DFT results

r2SCAN predicts that half-Heusler ThNiSn has a mean Th Bader volume of 23.9 Å³, a mean Ni Bader volume of 18.1 Å³ and a mean Sn Bader volume of 28.7 Å³.

r2SCAN gives La$_2$Pt$_4$AuSb$_3$ [No. 115] a number of 5d electrons per lanthanum atom in filled states of 2.1, an occupied La 5d band centre relative to E$_F$ of -2.69 eV, a number of 4f electrons per lanthanum atom in filled states of 0.2, an occupied La 4f band centre relative to E$_F$ of -1.96 eV, a number of 5d electrons per platinum atom in filled states of 9.1 and an occupied Pt 5d band centre relative to E$_F$ of -3.56 eV.

r2SCAN predicts that LaTaSi$_3$ [No. 194] has an intensity reflection coefficient at 450 nm of 48 %, an intensity reflection coefficient at 550 nm of 50 %, an intensity reflection coefficient at 633 nm of 50 % and an intensity reflection coefficient at 650 nm of 50 %.

r²SCAN+U predicts that Ca$_3$CeTi$_4$O$_{12}$ [No. 6] has a volume of 11 Å³/atom.

r2SCAN predicts that ThRhSn [No. 189] has an ε″ (interband, 0.5 eV) of 12, an ε″ (interband, 0.75 eV) of 14, an ε″ (interband, 1 eV) of 22, an ε″ (interband, 1.25 eV) of 26, an ε″ (interband, 1.5 eV) of 30 and an ε″ (interband, 2 eV) of 24.

r2SCAN predicts that In4GeS4 [Pa-3] has a Bader partial charge averaged over In sites of 1.06 e, a Bader partial charge averaged over Ge sites of -0.42 e and a Bader partial charge averaged over S sites of -0.96 e.

r2SCAN gives BaSrCu$_3$CmO$_7$ [No. 25] a formation energy per atom of -2.0 eV atom⁻¹.

r2SCAN gives L12 TiPt3 [Pm-3m] an absorption cross section per unit volume of a small sphere in water from 400 to 700 nm of 5.8 μm²/μm³ and an absorption cross section per unit volume of a small sphere in water from 700 to 1350 nm of 2.4 μm²/μm³.